With rev-vdW-DF2//r2SCAN+rVV10, we obtain for the reaction AlBr* + F* + SiBr4(g) → AlBr2* + SiFBr3(g) at the added Al atom (originally bonded to 5 F) on alpha-AlF<sub>3</sub> (01-12) slab with one surplus AlF<sub>3</sub> formula unit on the surface (surface area of 1.92 nm² per cell) (remark: not checked against measurements; a state may be metastable) a ligand uptake energy (negative = exothermic) of -0.06 eV.
Calculations on the reaction Zr(OiPr)2* + F* + iPrOH(g) → Zr(OiPr)3* + HF(g) at a top Zr atom (originally bonded to 6 F) on (100) face of β-ZrF<sub>4</sub> (surface area of 1.54 nm² per cell) with r2SCAN+rVV10 (remark: not checked against measurements; a state may be metastable) yield a ligand uptake energy (negative = exothermic) of 0.69 eV.